Calculated properties

DFT-r2SCAN gives rubidium niobate in R3̄ a bulk modulus B of 74 GPa.
DFT-PBEsol predicts that Ni₂VGe in P6₃/mmc has a bulk modulus B of 206 GPa.
DFT-r2SCAN gives ScTi₃Co₃Pd₉ in P3̄m1 a bulk modulus B of 179 GPa.
r2SCAN+U gives SrNiO(BO₃) in Pnma a bulk modulus B of 122 GPa.
DFT-r2SCAN predicts that Co₂Ni in Cmcm has a bulk modulus B of 227 GPa.
r2SCAN+U gives Li₂NiAlCrO₅ in R3m a bulk modulus B of 145 GPa.
r2SCAN+U predicts that CuMn₂O₃ in P1̄ has a bulk modulus B of 131 GPa.
DFT-r2SCAN predicts that WFeB in Pnma has a bulk modulus B of 286 GPa.
DFT-r2SCAN gives Fe3CoGe4 in R3 a bulk modulus B of 133 GPa.
DFT-r2SCAN predicts that Mn₂BeAl in F4̄3m has a bulk modulus B of 94 GPa.
DFT-r2SCAN predicts that Os₂TaAl in Fm3̄m has a bulk modulus B of 291 GPa.
DFT-r2SCAN predicts that Mn₂Si in Fm3̄m has a bulk modulus B of 71 GPa.
DFT-r2SCAN predicts that ordered Mg₀.₅Zn₂.₅Ir in I4mm has a bulk modulus B of 151 GPa.
DFT-r2SCAN predicts that Ho8Ir24B5 in R-3m has a bulk modulus B of 246 GPa.
r2SCAN+U gives Fe₁₁O₁₆ in Cc a bulk modulus B of 166 GPa.
r2SCAN+rVV10 gives Al₂(CN₂)₃ in R3̄c a bulk modulus B of 115 GPa.